{"compound": "AlFeBi2O6", "space_group": "R3", "system": "+0.8% (11-20) biaxial strain", "method": "MACE-MPA-0 (machine-learned potential)", "volume [A^3/atom]": 12.5}